Simulation summary

PET-OMat-S (machine-learned potential) run on beta-SnF2(001), 8.2 Å film finished: surface energy per unit area = 0.05 J/m^2
DFT-PBE run on AgAl(11-20) (space group R-3m), 4.4 Å film finished: surface energy per unit area = 0.96 J/m^2
PET-OMAD-S+D3(BJ) (machine-learned potential) run on In2Al3PAs4(010) (space group Imm2), 6.2 Å film finished: surface energy per unit area = 1.00 J/m^2
DFT-PBEsol run on CdHgBe2S4(11-20) (space group P3m1), 5.6 Å film finished: surface energy per unit area = 0.25 J/m^2